DFT results

crystal  symmetry  case  functional  remark  result
InGa3Al2N6  Cm  +3% biaxial strain in the (001) plane, other dimensions held  DFT-LDA  -  average distance from each atom to its closest neighbor 1.950 Å; shortest In–neighbor distance in the first coordination shell 2.112 Å; distance from indium to the furthest atom in its first coordination sphere 2.157 Å
La2Mn2O7  No. 227  lattice parameters set to Y2Mn2O7 values  DFT (PBEsol)  -  average distance from each atom to its closest neighbor 1.947 Å; average La-site bond length (2 nearest neighbors) 2.132 Å
LaRu3Si2  No. 191  uniaxial ε_[0001] = +3%, ε_⊥ = 0  DFT (PBE)  -  average distance from each atom to its closest neighbor 2.615 Å; shortest Si–neighbor distance in the first coordination shell 2.481 Å; distance from silicon to the furthest atom in its first coordination sphere 2.481 Å
ordered GeS0.5Se0.25Te0.25  No. 6  +2% biaxial strain in (001), no Poisson relaxation  rev-vdW-DF2  -  average distance from each atom to its closest neighbor 2.533 Å; shortest Ge–neighbor distance in the first coordination shell 2.432 Å; distance from germanium to the furthest atom in its first coordination sphere 2.804 Å
YCrO3  No. 62  +1.2% shear, axes [100] and [001]  DFT (PBEsol)  not the ground state  average distance from each atom to its closest neighbor 2.023 Å; shortest O–neighbor distance in the first coordination shell 1.966 Å; distance from oxygen to the furthest atom in its first coordination sphere 2.276 Å
1T-PtSe2  P-3m1  -3% biaxial strain in the (0001) plane, other dimensions held  PBE+D3(BJ)  -  average distance from each atom to its closest neighbor 2.496 Å; shortest Se–neighbor distance in the first coordination shell 2.496 Å; distance from selenium to the furthest atom in its first coordination sphere 2.496 Å
La5Si3  No. 140  +3.6% shear, axes [100] and [001]  DFT (PBEsol)  -  average distance from each atom to its closest neighbor 2.964 Å; shortest La–neighbor distance in the first coordination shell 3.063 Å; distance from lanthanum to the furthest atom in its first coordination sphere 3.575 Å
YCuOS  No. 25  +2.4% biaxial strain in (001), no Poisson relaxation  DFT (PBEsol)  -  average distance from each atom to its closest neighbor 2.200 Å; shortest S–neighbor distance in the first coordination shell 2.377 Å; distance from sulfur to the furthest atom in its first coordination sphere 2.377 Å